{"compound": "Ti at the Σ3(112)[1-10] symmetric tilt GB in fcc Al", "system": "boundary loaded with 1.28 solute atoms per nm²", "method": "RPBE", "remark": "the same calculation in r2SCAN missed its lab check", "segregation energy from its most stable site in bulk Al (negative if bound) (most stable site) [eV]": -0.12}